First-principles data

1. bare GaN(10-10), etch step Cl2(g) → Cl (on 1 Ga and 1 N) + Cl (on 1 Ga) (Cl2 breaking its Cl-Cl bond), 0.99 nm² cell: HSE06-D3(BJ)//r2SCAN+rVV10 (remark: not checked against measurements) net energy change ΔE from infinitely separated reactants to the lowest-energy product structure found for the same dissociation (whether or not bonded as in the equation) -3.28 eV
2. bare In0.5Ga0.5As(110), etch step *AsH + HF(g) → F (on 1 Ga) + *AsH-H (HF splitting its H-F bond; once the site has reacted with 1 HF), 1.46 nm² cell: r2SCAN+rVV10 (remark: not checked against measurements; other bonds change too; the alloy is an ordered stand-in) lowest-energy-product ΔE for the same dissociation, from separated reactants, bonding may differ from the equation -0.74 eV
3. unpassivated surface of amorphous Al2O3, etch step *AlBr + HBr(g) → *AlBr-Br + H (on 1 Br) (HBr splitting its H-Br bond; once the site has reacted with 1 HBr), at a site with one Al that starts bonded to O at 1.71, O at 1.79, O at 1.82 and Br at 2.27 Å, 1.11 nm² cell: RPBE//r2SCAN+rVV10 (remark: not checked against measurements; one patch of a glass that a learned potential made; other bonds change too) lowest-energy-product ΔE for the same dissociation, from separated reactants, bonding may differ from the equation 0.27 eV
4. bare amorphous HfO2, etch step *HfBr + HBr(g) → *HfBr-Br + H (on 1 O) (HBr splitting its H-Br bond; once the site has reacted with 1 HBr), 1.19 nm² cell: RPBE//r2SCAN+rVV10 (remark: not checked against measurements; one patch of a glass that a learned potential made; other bonds change too) net energy change ΔE from infinitely separated reactants to the lowest-energy product structure found for the same dissociation (whether or not bonded as in the equation) 0.26 eV